DFT results

4H-SiC, carbon vacancy defect adjacent to substitutional magnesium on the silicon site, 4H polytype, charge -1, spin 1/2, on the hexagonal site of C and the quasi-cubic site of Si, about Cs symmetry, nucleus: Si with 3 C at 1.88 Å, with the most spin | PBEsol on HSE06 geometries (remark: the isotropic part lacks core polarization) | isotropic hyperfine interaction with the ²⁹Si nucleus: -278 MHz | ²⁹Si anisotropic hyperfine parameter b (with A∥ = a + 2b): -43.1 MHz
SrAl2 (Imma), r2SCAN structure, axes a < c < b | LAK | G/A (ballistic) across (111): 0.131 ×10¹⁵ S/m²
bare W(110), reaction Ru(EtCp)2 → C14H17Ru* + H* (by C-H scission; Ru(EtCp)2 = bis(ethylcyclopentadienyl)ruthenium) at a full inhibitor layer of aniline (bound by aniline → C6H6N* + ½ H2; 2.0 per nm²), 1.48 nm² cell, gas at 10 Pa | transition-state theory on rev-vdW-DF2//r²SCAN+rVV10 (remark: not checked against measurements; assumes that the H is carried off; with estimated vibrations) | log10 of the site-normalised net rate (s⁻¹) at 150 °C, parallel reactions not considered: 4.1 | log10 of the site-normalised net rate (s⁻¹) at 250 °C, parallel reactions not considered: 3.5 | log10 of the site-normalised net rate (s⁻¹) at 350 °C, parallel reactions not considered: 2.8
dissociation of aqueous [Zn(C6H5N3)(H2O)5]²⁺ into [Zn(C6H4N3)(H2O)5]⁺ and H⁺, ligand, in any protonation state: benzotriazole | r²SCAN-D4/SMD//B3LYP-D4 with no outer waters and a literature proton hydration energy (remark: the same calculation in ωB97M-V/SMD missed its lab check; the method's mean absolute error on like measurements is 4.0 log units) | pKa value at 25 °C: 4.9
interstitial hydrogen in amorphous indium zinc oxide (In:Zn = 1:5), EF at CBM, ½H2 as reference state, 150-atom structure no. 1 | HSE06 (relaxed in HSE06) (remark: a learned potential made the glass; not checked against measurements) | minimum formation energy among the sites for charge +1: -1.19 eV | minimum E_form over sites (q = -1, non-hydride structures omitted at q = -1): 0.79 eV | formation energy of the charge -1 defect at its most stable site as an OH group with two electrons trapped alongside: 0.18 eV
amorphous SiO2 with 4.1 OH per nm², tricarbonyl(trimethylenemethane)ruthenium adsorbed on a full inhibitor layer of 1,3-dimethylimidazol-2-ylidene (bound by IMe + H* → C5H9N2*; 0.7 per nm²), 1.45 nm² cell | transition-state theory on optB88-vdW//r²SCAN+rVV10 (remark: not checked against measurements; one patch of a glass that a learned potential made; the slab has a lower form; with estimated vibrations) | Ea(molecular desorption, 250 °C) in the Arrhenius rate law: 0.79 eV | log10 of the rate constant for non-dissociative desorption in s⁻¹ at 150 °C: 8.2 | log10 of the rate constant for non-dissociative desorption in s⁻¹ at 250 °C: 10.0 | log10 of the rate constant for non-dissociative desorption in s⁻¹ at 350 °C: 11.2
adsorbate-free α-Al2O3(0001), ordered monolayer of the carboxylic acid C9H18O2 (R-COOH → RCOO* + H*, R = octyl, H* on a surface anion), areal density 5.11 nm⁻², 1-molecule supercell | rev-vdW-DF2 (remark: this kind of calculation missed its lab check; such changes were mostly too negative) | surface-dipole contribution to the work function change on coating (vacuum-level step, no band bending): -0.45 eV
zinc interstitial in amorphous Al2O3, EF at midgap | r2SCAN (remark: not checked against measurements; a learned potential made the glass) | charge state with the lowest formation energy: 2 e
Si(110), with one H on each top Si atom, after replacing 9.6 H per nm² by Cl, 1.25 nm² cell | r²SCAN+rVV10 (remark: this method missed its lab check on level shifts) | E_HOMO of the slab's top half (vs. vacuum level): -6.02 eV | E_CBM − E_vac for the slab's top half: -4.88 eV
amorphous Si3N4 with 4.3 NH2 and 4.3 NH per nm², O atom (bonded to Ru; accepting 2 H bonds from N) of intact adsorbed RuO4, coverage 0.86 per nm² | r²SCAN ΔSCF on r²SCAN+rVV10 geometries (remark: not checked against measurements; one small patch, and a learned potential made the glass; the surface is metastable, as it has a lower form; a bond of the surface opens; less sure, as electrons probably drifted into a level that the hole pulls down) | O 1s binding energy shift relative to O bonded to Ru in gas-phase RuO4: -4.76 eV | core-hole screening part of the O 1s CLS relative to O bonded to Ru in an isolated RuO4 molecule: -2.15 eV
isolated neutral K–In atom pair, lowest potential curve found, separated-atom asymptote set to zero | scalar-relativistic PBE0 (remark: not checked against measurements) | energy relative to the separated atoms at R = 0.25 Å: 9681.6 eV | energy relative to the separated atoms at R = 0.3 Å: 6451.7 eV | energy relative to the separated atoms at R = 0.35 Å: 4353.3 eV | energy relative to the separated atoms at R = 0.4 Å: 3056.0 eV | energy relative to the separated atoms at R = 0.45 Å: 2217.9 eV | energy relative to the separated atoms at R = 0.5 Å: 1654.1 eV
NCCN_ad → 2 CN_ad on Mo(321) | harmonic transition-state theory on r²SCAN+rVV10//rev-vdW-DF2 (remark: the same calculation in rev-vdW-DF2 missed its lab check on barriers) | log10 kf(200 °C) in s⁻¹: 13.0 | log10 kf(300 °C) in s⁻¹: 13.0 | log10 kf(400 °C) in s⁻¹: 13.0 | log10 of the reverse rate constant in s⁻¹ at 300 °C, per site at unit coverages: -1.6